First-principles data

PW91 predicts that Ga2Al4As3Sb3 in Pm has a hole mass (harmonic mean over directions) of 0.136 m_e.
GGA-PBE gives Al2CS in P3m1 (remark: doubtful) a hole mass (harmonic mean over directions) of 0.525 m_e.
LDA gives BiSb3O4Br4 in I4mm a hole mass (harmonic mean over directions) of 0.794 m_e and an energy of mixing from BiOBr and SbOBr in the P4/nmm structure of -4.064 meV/atom.
LDA gives a two-dimensional structure of indium monosulfide in P63/mmc (1 layer) a hole mass (harmonic mean over directions) of 2.616 m_e.
LDA gives a two-dimensional structure of SnSSe a hole mass (harmonic mean over directions) of 0.350 m_e.
r²SCAN predicts that Ca3As2O8 in R-3m (remark: doubtful) has a hole mass (harmonic mean over directions) of 2.162 m_e.
GGA-PBE gives Zn2InAl3O8 in Cm (remark: doubtful) a hole mass (harmonic mean over directions) of 2.055 m_e.
r²SCAN gives K3RbNa4Te4 in P-43m (remark: doubtful) a hole mass (harmonic mean over directions) of 8.022 m_e.
AM05 gives ZnCdHfSnO6 in R3 a hole mass (harmonic mean over directions) of 2.116 m_e.
GGA-PBEsol predicts that Mg5ZnAl4N8 in P1 has a hole mass (harmonic mean over directions) of 1.805 m_e.
GGA-PBE gives InGaAl2P3As in Cm a hole mass (harmonic mean over directions) of 0.211 m_e, a highest zone-centre vibration of the computed cell of 404.1 cm⁻¹ and an energy of mixing from Ga2Al2P3As and In2Al2P3As in the Cm structure of 3.238 meV/atom.
GGA-PBEsol predicts that Ga4AlP5 in I-4m2 has a hole mass (harmonic mean over directions) of 0.235 m_e, a shear modulus (Hill average) of 51.46 GPa, a Young's modulus (Hill average) of 128.6 GPa, an elastic constant C11 of 163.0 GPa and an elastic constant C12 of 31.39 GPa.
GGA-PBE gives BaSrF2Cl2 in Imma a hole mass (harmonic mean over directions) of 1.533 m_e, a shear modulus (Hill average) of 18.16 GPa, a Young's modulus (Hill average) of 47.61 GPa, a highest zone-centre vibration of the computed cell of 296.4 cm⁻¹, an energy of mixing from BaFCl and SrFCl in the P4/nmm structure of 11.59 meV/atom and a Poisson's ratio (Hill average) of 0.311.
GLLB-SC gives Ge2BiSbTe5 in Cm a hole mass (harmonic mean over directions) of 0.076 m_e.
GGA-PBE predicts that Rb2HfI5Cl in I4mm (remark: doubtful) has a hole mass (harmonic mean over directions) of 0.802 m_e.
r²SCAN gives TaNbO5 in Pmc21 (remark: doubtful) a hole mass (harmonic mean over directions) of 4.259 m_e.